First-principles data

DFT (r2SCAN) run on amorphous InGaZnO_x (In/Ga/Zn molar ratio 2/1/3), Zn atom (bonded to 4 O; 3.42 Å from the defect) at an O vacancy holding two H (charge +2; as one H on metal and a hydroxyl; the missing O was bonded to 4 In; nearest metals In at 2.2 Å, In at 2.2 Å, In at 2.5 Å, Zn at 3.0 Å and In at 3.1 Å) (remark: such values missed their lab check; a learned potential made the glass; includes a lasting rearrangement of the glass) finished: ⁶⁷Zn NQCC (C_Q) = 34.4 MHz, EFG asymmetry parameter η = 0.82
r²SCAN+rVV10 run on perovskite BaTiO3 with 1 Ta for Ti and 1 N for O in 8 formula units, lowest arrangement found, stress-free, space group Cm, pseudocubic axes a ≤ b ≤ c (remark: this method missed its lab check; the cell is polar, so this may be a frozen ferroelectric's response) finished: soft phonon frequency for polarization along a = 170 1/cm, frequency of the b-polarised soft phonon = 170 1/cm, c-axis soft-mode frequency = 172 1/cm, relative contribution of the soft mode to the lattice dielectric constant along a = 0.22, proportion of the ionic dielectric response along b arising from the soft phonon = 0.22, proportion of the ionic dielectric response along c arising from the soft phonon = 0.19
optB88-vdW//rev-vdW-DF2 run on dissociation of adsorbed Ta(CH₃)₃Cl₂ into adsorbed Ta(CH₃)₃Cl and adsorbed Cl on the Si-terminated (101̄2) surface of TaSi₂ precovered with 7.9 Cl per nm², cell cross-section 1.53 nm^2 (remark: the same calculation in rev-vdW-DF2 missed its lab check on clean surfaces' barriers; the surface itself rearranges; the layer rearranges into a lower form than its reference; the layer has a lower arrangement that the search missed; counts from the reactant's rearranged layer; the top may be too high, as its layer is in a higher form than the reactant's; may include a further rebuilding of the surface; no saddle was found on the path) finished: barrier along the proposed path, relative to the adsorbed reactant = 1.22 eV
harmonic transition-state theory on r²SCAN+rVV10//rev-vdW-DF2 run on the reaction NH3* → NH2* + H* on Ru(0001) precovered with 2.9 CH2CHCH2 per nm², 1.02 nm² cell (remark: the same calculation in rev-vdW-DF2 missed its lab check on clean surfaces' barriers; any barrier to entering the layer is left out) finished: log10 of the reactive sticking probability at 300 °C, assuming no blocking by the layer = -3.2